Computed values

compound & space group & system & functional & remark & result \\
\hline
wurtzite GaN & - & Pb-on-Ga substitution, net spin 1 μB at charge 0 and 0 μB at charge -1 & HSE06 & - & transition level above valence band (0/-1) 3.10 eV; transition level below conduction band (0/-1) 0.11 eV \\
wurtzite AlN & No. 186 & Sn-on-Al substitution, net spin 1 μB at charge 0 and 0 μB at charge -1 & DD-r2SCAN & one charge is never the lowest (negative U) & transition level above valence band (0/-1) 4.93 eV; transition level below conduction band (0/-1) 1.72 eV \\
bixbyite In2O3 & - & Ni-on-In substitution, in its lowest form at each charge & DD-r2SCAN & not checked against measurements & transition level above valence band (0/-1) 1.72 eV; pressure coefficient of the transition level's height above the valence band (0/-1) 29 meV/GPa; pressure coefficient of the transition level's depth below the conduction band (0/-1) 6 meV/GPa \\
N on O's site in amorphous InGaZnO4 & - & at an O site originally bonded to Zn at 1.97 Å, Ga at 2.01 Å, In at 2.11 Å, In at 2.54 Å & r2SCAN & a learned potential made the glass; not checked against measurements, and a related check on crystals missed; one site in one model & transition level above valence band (+1/-1) 0.69 eV \\
single P atom adsorbed on a suspended 2H-MoTe2 monolayer & - & - & dielectric-dependent range-separated hybrid r2SCAN & such values missed their lab check & transition level above valence band (+2/+1) -0.15 eV; transition level below conduction band (+2/+1) 2.05 eV; transition level relative to the vacuum level (+2/+1) -5.55 eV; transition level above valence band (+1/0) 0.34 eV; transition level below conduction band (+1/0) 1.56 eV; transition level relative to the vacuum level (+1/0) -5.06 eV \\
hafnon (HfSiO4) & - & Ru interstitial & G₀W₀@r2SCAN + r2SCAN relaxation energies & a lower state may be missing; less sure for a partly filled d or f shell; the host's gap may be too narrow; not converged with the cell's size; not checked against measurements & transition level above valence band (0/-2) 5.56 eV \\
ZrHfO4 & No. 4 & Si-on-O substitution, an ordered alloy, on the 2a site with 2 Zr + 1 Hf + 1 O neighbours at a mean 2.21 Å & r2SCAN with HSE06 band edges & an unsure finite-size correction; the host's gap may be too narrow & transition level above valence band (+6/+2) 3.44 eV; transition level below conduction band (+6/+2) 2.27 eV \\
beta-Ga2O3 & No. 12 & pair made of a F-on-O substitution and a Li-on-Ga substitution, in its lowest form at each charge & HSE06 & not checked against measurements & transition level above valence band (0/-1) 1.35 eV; pressure coefficient of the transition level's height above the valence band (0/-1) -7 meV/GPa; pressure coefficient of the transition level's depth below the conduction band (0/-1) 53 meV/GPa \\
α-GeTe & No. 160 & Ni interstitial & HSE06 & a lower state may be missing; spin-orbit coupling matters here, and is left out; less sure for a partly filled d or f shell; this method missed its lab check & transition level above valence band (+1/0) 0.28 eV; transition level below conduction band (+1/0) 0.45 eV \\
4H-SiC & - & pair made of a B-on-Si substitution and a C monovacancy, in its lowest form at each charge & HSE06 & not checked against measurements & transition level above valence band (0/-1) 2.66 eV; pressure coefficient of the transition level's height above the valence band (0/-1) 0 meV/GPa; pressure coefficient of the transition level's depth below the conduction band (0/-1) 3 meV/GPa \\
N on O's site in amorphous In-Ga-Zn oxide (In:Ga:Zn = 2:1:2) & - & at an O site originally bonded to Zn at 1.88 Å, Ga at 2.07 Å, In at 2.16 Å, In at 2.34 Å & HSE06 & a learned potential made the glass; not checked against measurements, and a related check on crystals missed; one site in one model & transition level above valence band (+1/-1) 1.54 eV \\
diamond cubic Si & Fd-3m & interstitial H next to interstitial O, in its lowest form at each charge & HSE06 & - & transition level above valence band (+1/-1) 0.70 eV; pressure coefficient of the transition level's height above the valence band (+1/-1) -16 meV/GPa; pressure coefficient of the transition level's depth below the conduction band (+1/-1) -2 meV/GPa \\
HfO2 & No. 137 & Bi-on-Hf substitution & HSE06 & spin-orbit coupling matters here, and is left out; the host's gap may be too narrow; this method missed its lab check & transition level above valence band (+1/-1) 2.14 eV; transition level below conduction band (+1/-1) 4.17 eV \\
a-In-Ga-Zn-O (In:Ga:Zn = 2:1:3) containing an O_i defect & - & at a site where it rests at charge 0 as a peroxide ion, with O bonded to In at 2.09 Å, In at 2.19 Å, and O bonded to In at 2.20 Å, Zn at 2.24 Å & r2SCAN & a learned potential made the glass; not checked against measurements, and a related check on crystals missed; one site in one model & transition level above valence band (0/-2) 0.29 eV \\
Cl substituting for S beside an empty S site in the other S sublayer of an unsupported 2H-WS2 monolayer & - & - & r2SCAN+rVV10 with spin–orbit coupling & such values missed their lab check & transition level above valence band (+1/0) 0.53 eV; transition level below conduction band (+1/0) 1.18 eV; transition level relative to the vacuum level (+1/0) -5.19 eV; transition level above valence band (0/-1) 1.64 eV; transition level below conduction band (0/-1) 0.07 eV; transition level relative to the vacuum level (0/-1) -4.08 eV \\
α-Al2O3 & No. 167 & interstitial O, net spin 0 μB at charge 0 and 1 μB at charge -1 & HISS & one charge is never the lowest (negative U); this method missed its lab check & transition level above valence band (0/-1) 5.42 eV; transition level below conduction band (0/-1) 4.03 eV \\
2H-WSe2 & - & Bi-on-W substitution & G₀W₀@r2SCAN + r2SCAN+rVV10 relaxation energies & spin-orbit coupling matters here, and is left out; a charge may not be stable; a lower state may be missing; not converged with the cell's size; not checked against measurements & transition level above valence band (-1/-2) 1.23 eV \\
AlIn3As4 & No. 215 & Zn-on-Al substitution, an ordered alloy & r2SCAN+rVV10 with HSE06 band edges + a hydrogenic model with r2SCAN's band mass & spin-orbit coupling matters here, and is left out; this method missed its lab check & transition level above valence band (0/-1) 0.04 eV; transition level below conduction band (0/-1) 0.99 eV \\
diamond (C) & - & substitutional Pd & r2SCAN with HSE06 band edges & less sure for a partly filled d or f shell; the host's gap may be too narrow & transition level above valence band (+1/0) 2.47 eV; transition level below conduction band (+1/0) 2.83 eV; transition level above valence band (0/-1) 3.49 eV; transition level below conduction band (0/-1) 1.81 eV \\
rhombohedral YOF & - & Mo-on-Y substitution & r2SCAN with HSE06 band edges & less sure for a partly filled d or f shell; a charge may not be stable; the carriers may be the host's own; the host's gap may be too narrow & transition level above valence band (-2/-3) 6.61 eV; transition level below conduction band (-2/-3) 0.03 eV \\
wurtzite CdSe & - & O interstitial & DD-RSH-CAM & a lower state may be missing; spin-orbit coupling matters here, and is left out; this method missed its lab check & transition level above valence band (+1/0) 0.53 eV; transition level below conduction band (+1/0) 1.57 eV \\
sinoite (Si2ON2) & - & Co interstitial & G₀W₀@r2SCAN + r2SCAN relaxation energies & a lower state may be missing; less sure for a partly filled d or f shell; a charge may not be stable; an unsure finite-size correction; the carriers may be the host's own; the host's gap may be too narrow; not converged with the cell's size; not checked against measurements & transition level above valence band (-2/-3) 6.98 eV \\
O at the Se site of monolayer GeSe in its puckered, phosphorene-type phase (free-standing) & - & - & HSE06 & an unsure charge correction; a charge is only barely stable; such values missed their lab check & transition level above valence band (0/-2) 1.82 eV; transition level below conduction band (0/-2) 0.08 eV; transition level relative to the vacuum level (0/-2) -3.29 eV \\
a-SiOₓ with x = 1.75 and one extra Al atom & - & mean over cells' lowest sites & HSE06 on r2SCAN geometries & not checked against measurements; the glass is a bond-switching model & transition level above valence band (+3/+1) 0.74 eV; transition level above valence band (+1/0) 3.50 eV \\